* CsPbClBr$_2$ (space group P4/mmm): PET-OMAD-S (machine-learned potential) E$_f$ -1.43 eV per atom